Task: estimate the r2SCAN meta-GGA result for HfOs2 in P63/mmc.
Answer: ratio of the DOS at E_F to the average DOS on the fuller side 1.01 and average electronic DOS on the fuller side of E_F 0.83 per eV per atom